First-principles data

Compound & Space group & Theory & Result \\
\hline
cesium graphite (CsC$_{8}$) & P6/mmm, hexagonal & r2SCAN & avg. Bader vol. (Cs) 47.8 Å^3; avg. Bader vol. (C) 10.1 Å^3 \\
MgNiMnF$_{6}$ & P-31c, trigonal & r²SCAN+U & avg. Bader vol. (Mg) 4.4 Å^3; avg. Bader vol. (Ni) 8.7 Å^3; avg. Bader vol. (Mn) 10.2 Å^3; avg. Bader vol. (F) 13.5 Å^3 \\
Cs$_{2}$Ag$_{2}$PbBr$_{6}$ & C2/m, monoclinic & r²SCAN+rVV10 & avg. Bader vol. (Cs) 41.6 Å^3; avg. Bader vol. (Ag) 23.8 Å^3; avg. Bader vol. (Pb) 25.0 Å^3; avg. Bader vol. (Br) 40.4 Å^3 \\
triclinic B3 Cu1 Li3 O7 & P-1 & r²SCAN+U & avg. Bader vol. (Li) 3.1 Å^3; avg. Bader vol. (Cu) 9.9 Å^3; avg. Bader vol. (B) 1.5 Å^3; avg. Bader vol. (O) 15.9 Å^3 \\
SrY2Zn6 & P6/mmm & r2SCAN & avg. Bader vol. (Sr) 18.5 Å^3; avg. Bader vol. (Y) 17.2 Å^3; avg. Bader vol. (Zn) 23.0 Å^3 \\
NiCr$_{3}$S$_{6}$ & R-3, rhombohedral & r2SCAN & avg. Bader vol. (Ni) 10.1 Å^3; avg. Bader vol. (Cr) 9.3 Å^3; avg. Bader vol. (S) 21.7 Å^3 \\
Y2MgSe4 & Pnma & r²SCAN+rVV10 & avg. Bader vol. (Y) 15.3 Å^3; avg. Bader vol. (Mg) 6.8 Å^3; avg. Bader vol. (Se) 39.3 Å^3 \\
V$_{3}$PtBe$_{8}$ & P3m1, trigonal & r2SCAN & avg. Bader vol. (V) 11.3 Å^3; avg. Bader vol. (Pt) 26.5 Å^3; avg. Bader vol. (Be) 5.6 Å^3 \\
Mo$_{4}$Cr & I4/m, tetragonal & r2SCAN & avg. Bader vol. (Mo) 15.8 Å^3; avg. Bader vol. (Cr) 12.0 Å^3 \\
trigonal Ce1 Cl6 Fr2 & P-3m1 & r²SCAN+U & avg. Bader vol. (Fr) 43.2 Å^3; avg. Bader vol. (Ce) 17.5 Å^3; avg. Bader vol. (Cl) 34.3 Å^3 \\
YPdSi$_{3}$ & P2/m, monoclinic & r2SCAN & avg. Bader vol. (Y) 15.2 Å^3; avg. Bader vol. (Pd) 20.9 Å^3; avg. Bader vol. (Si) 17.7 Å^3 \\
C$_{4}$H$_{5}$N$_{3}$ & C2/c, monoclinic & r²SCAN+rVV10 & avg. Bader vol. (C) 8.4 Å^3; avg. Bader vol. (H) 5.0 Å^3; avg. Bader vol. (N) 15.3 Å^3 \\
CuAg2Zn4 & C2/m & r2SCAN & avg. Bader vol. (Cu) 13.5 Å^3; avg. Bader vol. (Ag) 18.2 Å^3; avg. Bader vol. (Zn) 13.8 Å^3 \\
Sc$_{3}$IrGa$_{3}$ & C2/m, monoclinic & r2SCAN & avg. Bader vol. (Sc) 12.1 Å^3; avg. Bader vol. (Ir) 26.6 Å^3; avg. Bader vol. (Ga) 23.0 Å^3 \\
Rb$_{2}$ScInBr$_{6}$ & R-3, rhombohedral & r²SCAN+rVV10 & avg. Bader vol. (Rb) 31.0 Å^3; avg. Bader vol. (Sc) 10.4 Å^3; avg. Bader vol. (In) 30.0 Å^3; avg. Bader vol. (Br) 41.2 Å^3 \\
Cu2Au8Zn3 & Cmmm & r2SCAN & avg. Bader vol. (Cu) 11.2 Å^3; avg. Bader vol. (Au) 21.2 Å^3; avg. Bader vol. (Zn) 11.0 Å^3 \\
K3GeF7 & P4/mbm & r2SCAN & avg. Bader vol. (K) 19.2 Å^3; avg. Bader vol. (Ge) 5.3 Å^3; avg. Bader vol. (F) 15.1 Å^3 \\
LaTaN$_{3}$ & C2/m, monoclinic & r2SCAN & avg. Bader vol. (La) 20.1 Å^3; avg. Bader vol. (Ta) 10.7 Å^3; avg. Bader vol. (N) 14.4 Å^3 \\
SrEuGeSe$_{4}$ & Ama2, orthorhombic & r²SCAN+rVV10 & avg. Bader vol. (Sr) 19.3 Å^3; avg. Bader vol. (Eu) 22.2 Å^3; avg. Bader vol. (Ge) 15.1 Å^3; avg. Bader vol. (Se) 35.2 Å^3 \\
Mg5Zn3 & I4/mcm & r2SCAN & avg. Bader vol. (Mg) 8.4 Å^3; avg. Bader vol. (Zn) 37.5 Å^3 \\
Ta12WO33 & C2 & r2SCAN & avg. Bader vol. (Ta) 9.4 Å^3; avg. Bader vol. (W) 10.7 Å^3; avg. Bader vol. (O) 15.1 Å^3 \\
PtCu$_{4}$Zn$_{4}$ & I4/mmm, tetragonal & r2SCAN & avg. Bader vol. (Pt) 19.2 Å^3; avg. Bader vol. (Cu) 12.2 Å^3; avg. Bader vol. (Zn) 11.8 Å^3 \\
RbNaUCl$_{6}$ & P-31c, trigonal & r²SCAN+U & avg. Bader vol. (Rb) 29.8 Å^3; avg. Bader vol. (Na) 9.4 Å^3; avg. Bader vol. (U) 19.1 Å^3; avg. Bader vol. (Cl) 37.0 Å^3 \\
RbAgUTe$_{3}$ & Cmcm, orthorhombic & r²SCAN+rVV10 & avg. Bader vol. (Rb) 28.5 Å^3; avg. Bader vol. (Ag) 22.5 Å^3; avg. Bader vol. (U) 22.6 Å^3; avg. Bader vol. (Te) 43.2 Å^3 \\